First-principles data

wurtzite gallium(III) nitride (P6_3mc), Ga vacancy defect next to the F interstitial, charge -2, atom: F with 1 N at 1.47 Å, part of the defect by HSE06 ΔSCF on r2SCAN geometries (remark: such values missed their lab check, which had only other elements) -> F 1s XPS chemical shift vs. F on the N site (q = +2) -2.71 eV
rhombohedral BaTiO3 (R3m), Cu on Ba's site by r2SCAN (remark: the spin is unsure) -> unpaired-spin count for q = +1 0.0, unpaired-spin count for q = 0 1, unpaired-spin count for q = -1 0.0, local magnetic moment on the Cu atom in charge state 0, within its PAW sphere 0.59 μB
amorphous SiO2 with 4.1 OH per nm², band of the symmetric C-H stretch of CH2 bonded to C and N (one mode per cell) at the reacting site after the step O-H* + O-Hf(NEtMe)3* → (O)2Hf(NEtMe)2* + HNEtMe (earlier: Hf(NEtMe)4 binds at O-H and loses NEtMe as HNEtMe), 1.5 nm² cell by PBEsol (remark: one small patch, and a learned potential made the glass; the product may have lower forms) -> ⟨d⟩ of the stretching bonds 1.111 Å
amorphous HfO2 between Pt(111) electrodes, model's 25 Hf atoms bonded to seven O in the amorphous HfO2 in a stack by PBEsol on r2SCAN geometries (remark: atoms' shifts narrowly missed their lab check; one small model of the interface; the stack has a lower, rebuilt form; the shift's zero is unsure by a few tenths of an eV; the frozen core made Hf's shifts 21% too large in test molecules) -> average initial-state Hf 4f core-level shift relative to the mean line in amorphous HfO2 3 to 5.5 Å from the metal -0.06 eV, lowest Hf 4f binding energy shift in the initial-state approximation, relative to the average binding energy in amorphous HfO2 at 3–5.5 Å from the metal -0.74 eV, highest Hf 4f binding energy shift in the initial-state approximation, relative to the average binding energy in amorphous HfO2 at 3–5.5 Å from the metal 0.63 eV